Simulation summary

formula & space group & case & functional & remark & formation energy with the Fermi level at midgap [eV] & most stable charge state with the Fermi level at midgap [e] \\
\hline
rutile TiO2 & P42/mnm & C on O's site, with the pure elements as reservoirs & r²SCAN with HSE06 band edges & an unsure finite-size correction; not checked against measurements & 1.06 & 6 \\